First-principles data

[rev-vdW-DF2] Ir(hfac)(CO)2 adsorbed on Ir(211) precovered with 4.4 Al per nm², 1.82 nm² cell, hfac: hexafluoroacetylacetonate (remark: it may split as it lands): longest C-F bond length within the adsorbate = 1.37 Å